DFT results

When GaCu2 in P-62m, No. 189 is calculated with DFT (r2SCAN), the G is 50.0 GPa, the Young's modulus is 134 GPa, the ν is 0.34, the mass per unit volume is 8.67 g/cm^3, the bulk modulus is 138 GPa and the universal anisotropy index (5G_V/GR + KV/KR − 6) is 0.63.
We ran DFT (r2SCAN) on Ag3La2Ba in P4/mmm, No. 123 and found that its La quadrupolar coupling constant CQ (absolute value) is 18.8 MHz and its highest La NQR frequency is 4.04 MHz.
We ran DFT (r2SCAN) on NiZr3N in Cmcm, No. 63 (remark: metallic, and in good metals electrons carry most of the heat) and found that its κe (Wiedemann–Franz, 300 K) is 22 W/m-K, its ratio of bulk modulus to shear modulus is 1.94, its longitudinal wave velocity is 6.24 km s⁻¹, its transverse sound velocity is 3.45 km s⁻¹, its average sound speed v_avg is 3.84 km s⁻¹, its Debye temperature θD is 452 K and its κ_min is 1.1 W/m-K.
We ran DFT (r2SCAN) on Bi2EuO4Br in P4/mmm, No. 123 and found that its effective mass of electrons is 20.00 m₀.